DD-PBE0 on HSE06 geometries predicts that the carbon-antimony pair (C_Si–Sb_Si) in diamond cubic Si in Fd-3m (charge 0, spin 1/2, about C3v symmetry, nucleus: Si with 4 Si at 2.35 to 2.37 Å, 5.63 Å from the atom with the most spin, mean of 3 alike) (remark: the isotropic part lacks core polarization) has a ²⁹Si isotropic hyperfine coupling constant of -22.5 MHz and a ²⁹Si dipolar hyperfine coupling T (A∥ = a_iso + 2T) of -0.80 MHz.